Crystal & Space group & System & Functional & Density of states within about 0.4 eV of the Fermi level [states/eV per atom] \\
\hline
ZrTi2PdSi4 & Pm & Ge substituting for Si (next to 2 Pd, 2 Si and 4 Ti), 6.25% Ge & DFT (r2SCAN) & 0.458 \\